First-principles data

| Crystal | Space group | System | Theory | Result |
|---|---|---|---|---|
| strontium bismuth oxide (Sr2Bi2O5) | P21/m | Cl on the O site, crystallographic site 4f, (x, y, z) = (0.19, 0.51, 0.93) | HSE06 | (1+/0) donor level above the valence band 2.72 eV; (1+/0) donor level below the conduction band 0.49 eV; (0/1−) acceptor level above the valence band 2.94 eV; (0/1−) acceptor level below the conduction band 0.27 eV |
| O1 S1 Zr1 | P213 | O antisite on the S site, growth conditions giving the lowest defect formation energy | r2SCAN with HSE06 band edges | defect formation energy at the valence band maximum (q = 0) 1.29 eV |
| Ba1 Cu6 Ge2 S8 | Pbcm | H interstitial | r2SCAN with HSE06 band edges | (1+/1−) transition level above the valence band 1.21 eV; (1+/1−) transition level below the conduction band 0.88 eV |
| magnesium iron aluminum oxide (MgFeAlO4) | P4122 | (110) slab, terminated by a half layer of Mg, with FeAlO3 beneath | r2SCAN+U | outward shift δz of outer Mg atoms with respect to mid-slab -0.79 Å |